crystal	symmetry	method	remark	ΔH<sub>f</sub> [eV atom⁻¹]	measured
tetragonal Ag<sub>2</sub>Sc	I4/mmm, No. 139	BEEF-vdW, with its ensemble's spread	-	-0.27	-
gahnite (zinc aluminate)	-	rVV10	-	-2.80	formation enthalpy = -2071 kJ/mol, or -3.0668 eV/atom (298 K)
rhombohedral AgAsSe<sub>2</sub>	R-3m, No. 166	PBEsol	-	-0.09	AgAsSe2 (phase not stated): formation enthalpy = -54.4 kJ/mol, or -0.141 eV/atom (298 K, EMF)
antifluorite magnesium plumbide	-	HSEsol	-	-0.17	formation enthalpy = -52.7 kJ/mol, or -0.182 eV/atom (fluorite, 298 K)
CsTbCdSe3	Cmcm	PBEsol	-	-1.37	-
pyrope (Al<sub>2</sub>Mg<sub>3</sub>Si<sub>3</sub>O<sub>12</sub>)	-	LAK	-	-3.09	formation enthalpy = -1484.9 kcal/mol (298 K)
HoN	Fm-3m	HSE06+D3	-	-2.04	formation enthalpy = -356 kJ/mol (rock salt)
beta-tungsten oxide (W<sub>10</sub>O<sub>29</sub>)	-	vdW-DF-cx	-	-2.21	formation enthalpy = -16200 kJ/mol for W20O58, or -2.15 eV/atom (monoclinic)
orthorhombic Ru<sub>3</sub>Ba<sub>4</sub>O<sub>10</sub>	Cmce, No. 64	LAK	-	-2.22	-
tetragonal TiAg<sub>2</sub>Cs<sub>2</sub>S<sub>4</sub>	P4<sub>2</sub>/mcm, No. 132	revPBE	-	-0.99	-
brannerite-type magnesium metavanadate	-	HSEsol	it relaxed far from the starting structure	-2.58	formation enthalpy = -526.19 kcal/mol (298 K)
cubic Laves phase Rh<sub>2</sub>Ho	-	rev-vdW-DF2	-	-0.77	-